First-principles data

At the PBEsol on r2SCAN geometries level, the recoil ejection of H from the surface of initially bare Cu(111), then modified (added H: 18.2 per nm²) (kick along the outward normal to the H atom, which has 3 H-Cu bonds to the surface and is outermost, 0.66 nm² cell at 0 K) (remark: the same calculation in r2SCAN missed its lab check on differences between elements' cohesive energies) shows an unrelaxed removal energy of neutral H (all atoms fixed) of 2.54 eV. According to r2SCAN+rVV10, the reaction In* + 3 F* + 3 CH4(g) → In vacancy + In(CH3)3(g) + 3 HF(g) at a top In atom (originally bonded to 3 O and 3 F) on fluorinated (111) surface of cubic bixbyite In2O3, 3.4 F atoms/nm² (1.78 nm² surface cell) (remark: this method missed its lab check on which materials etch) has an overall reaction energy per atom removed of 9.39 eV. According to r2SCAN with HSE06 band edges, a Na substitutional on Hf (Na(Hf)) in orthorhombic ordered Hf0.5Zr0.5O2 in Cmmm (μ_i = μ_i(pure element) for every species) (remark: not checked against measurements) has a defect formation energy at mid-gap of 7.24 eV and a q minimizing the formation energy E_f(q) at E_F = E_g/2 above the VBM of -3 e. At the scalar-relativistic ωB97M-V level, the sodium–technetium neutral-atom pair in isolation (spin treatment: unrestricted, state: lowest found) (remark: unlike r2SCAN's) shows a net number of unpaired electrons at 0.2 Å of 2. According to r2SCAN meta-GGA, substitutional H on an O site (H_O) in low-density amorphous InGaZnO4 (5.53 g/cm³) (q = -1, H–Zn = 1.59 and 1.94 Å, nearest O at 2.79 Å from H) (remark: a learned potential made the glass; this method's wavenumbers just missed their lab check) has an ω_max of H (harmonic) of 1569 cm⁻¹ and a net Bader charge of H of -0.40 e. At the r2SCAN+rVV10 level, S adsorbed on clean NiAl(110), coverage 1.1 nm⁻² (0.92 nm² surface cell) shows a mean Bader charge (added S bonded to 2 Al and 2 Ni) of -1.16 e, a mean S-Ni bond length (added S bonded to 2 Al and 2 Ni) of 2.241 Å and a mean S-Al bond length (added S bonded to 2 Al and 2 Ni) of 2.427 Å. At the r2SCAN+rVV10 level, a surface F atom (bonded to Si, and to Hf of the adsorbate; 0.5 Å below the adsorbate-free surface's top heavy atom) beside intact adsorbed HfCl4 on amorphous SiO2 with 4.1 F atoms/nm² (adsorption density 0.69 nm⁻²) (remark: one small patch, and a learned potential made the glass; the surface is metastable, as it has a lower form) shows a bonded F–Si distance of 1.58 Å and a substrate–adsorbate bond distance d(F–Hf) of 2.71 Å. At the ωB97M-V//r2SCAN+rVV10 level, ClF3 adsorbed on fluorinated monoclinic ZrO2(-111), with 18.0 F per nm² (coverage 0.75 per nm², intact) (remark: not checked against measurements; partly dissociated, with a bond stretched by over 18%; the surface is metastable, as it has a lower form; a bond of the surface opens) shows an adsorption energy E_ads (negative = exothermic) of -0.93 eV. At the r2SCAN+rVV10 level, a free-standing (110) slab of tetragonal (P42/nmc) HfO2 with 6 cation layers (orientation referred to a 3.6 Å × 3.6 Å × 5.2 Å cell, in-plane strain ε_xx = ε_yy = -3%, uncovered faces) (remark: this method missed its lab check; it may have no barrier to the lower form; only metastable) shows a percent change in the distance between cation planes 1 and 2 with respect to the bulk (counting inward from each surface and averaging the two) of 3.0 %, a percent change in the distance between cation planes 2 and 3 with respect to the bulk (counting inward from each surface and averaging the two) of 1.2 % and a percent change in the distance between cation planes 3 and 4 with respect to the bulk (counting inward from each surface and averaging the two) of 0.5 %. At the LAK ΔSCF on r2SCAN geometries level, a Ga atom (with a share of the trapped electrons; neighbours O at 1.86, 1.96, 2.01 and 2.14 Å; nearest metal In at 2.91 Å; 1.93 Å from the defect) at an O vacancy (charge 0; the missing O was bonded to 1 In and 3 Ga; nearest metals In at 1.8 Å, Ga at 1.9 Å, Ga at 2.3 Å, Ga at 2.3 Å and Ga at 3.2 Å) in amorphous indium gallium oxide with an atomic In:Ga ratio of 1:2 (remark: not checked against measurements; a learned potential made the glass) shows a gallium 2p core-level binding energy minus its mean value in the film without defects of -0.37 eV. According to ωB97M-V/SMD//B3LYP-D4, Si-N bond breaking by H2O (H3PO4-assisted, aqueous, Si3N4 cluster model Si(NH2)(OH)2-N(SiH3)2) (associative attack at 1 molar etchant, with 3 more water molecules included explicitly) (remark: this method missed its lab check; the change with temperature is unreliable; ωB97M-V's Si-N barriers are far below those from measured etch rates) has an activation free energy at 80 °C (largest rise from the reactants or any earlier minimum) of 32.1 kJ mol⁻¹, a log₁₀(k_TST/s⁻¹) per bond (80 °C, [etchant] = 1 M) of 8.1, an activation free energy at 160 °C (largest rise from the reactants or any earlier minimum) of 49.7 kJ mol⁻¹ and a log₁₀(k_TST/s⁻¹) per bond (160 °C, [etchant] = 1 M) of 7.0. According to r2SCAN + defect scattering theory, interstitial N in PtSi in Pnma (remark: not checked against measurements; the crystal distorts easily, so it may depend on the cell; a host atom left its site as it relaxed) has an isotropic average of the dilute-limit defect resistivity per at.% of 37.8 μΩ cm per at.%. According to PBEsol on rescaled r2SCAN geometries, a suspended (11-20)-oriented film, 0.27 nm in thickness, of hexagonal Ru in P6_3/mmc (2-layer slab at 300 K, current in the [1-100] direction) (remark: not checked against measurements; functionals differ widely on its moments) has a conductance per unit width in the ballistic limit (Fermi energy shifted by -0.2 eV) of 5.02 G₀/nm, a conductance per unit width in the ballistic limit (Fermi energy shifted by -0.1 eV) of 5.06 G₀/nm, a conductance per unit width in the ballistic limit (Fermi energy shifted by +0.1 eV) of 3.26 G₀/nm and a conductance per unit width in the ballistic limit (Fermi energy shifted by +0.2 eV) of 2.55 G₀/nm. At the r2SCAN+rVV10 level, the reaction Si-CH3 + H2O → Si-OH + CH4 of one molecule with one Si-CH3 bond in amorphous carbon-doped silicon oxide (SiCOH) with a methyl/Si molar ratio of one third (represented by Si30C10O55H30) (1.83 Å bond selected for a low-energy activated complex, first shell of 3 O and 1 C for the attacked Si, 3 H and 1 Si for the leaving C, Si–C–neighbor angles 109°, 111°, 113°) (remark: this method missed its lab check on reaction energies; the glass is a bond-switching model) shows a reaction free energy (25 °C, 1 bar of each gas, by-product in the gas phase) of -1.19 eV, a reaction free energy (400 °C, 1 bar of each gas, by-product in the gas phase) of -1.11 eV and a reaction free energy (900 °C, 1 bar of each gas, by-product in the gas phase) of -0.99 eV. According to transition-state theory on r2SCAN+rVV10, dicarbonyl(cyclopentadienyl)(ethyl)ruthenium adsorbed on a full inhibitor layer of acetylacetone (enol) (bound by Hacac + NH2* → C5H7O2* + NH3; 3.4 per nm²), less one molecule per cell, on amorphous Si3N4 with 4.3 NH2 and 4.3 NH per nm² (1.16 nm² cell) (remark: not checked against measurements; one patch of a glass that a learned potential made; the slab has a lower form; with estimated vibrations) has an activation energy of non-dissociative desorption at 250 °C (Arrhenius) of 0.74 eV, a log10 of the prefactor of molecular desorption in s⁻¹ at 250 °C of 17.9, a log10 of the rate coefficient for molecular desorption in s⁻¹ at 150 °C of 9.1, a log10 of the rate coefficient for molecular desorption in s⁻¹ at 250 °C of 10.8 and a log10 of the rate coefficient for molecular desorption in s⁻¹ at 350 °C of 11.9. According to RPBE ΔSCF on r2SCAN+rVV10 geometries, an F atom (bonded to Ta of the surface; one of 4 alike) of reacted SF6 (split into F2S (on Ta) and 4 × F (on Ta)) on bare, distorted (100) surface of cubic TaN (adsorption density 0.65 nm⁻²) (remark: its lab check passed, but had no case like this; the thin slab distorts; the surface is metastable, as it has a lower form; the slab is probably too thin, so it may be 0.4 eV off; other products may be lower) has an E_B(F 1s) (E_F = 0, calibrated to one experimental line) of 684.17 eV.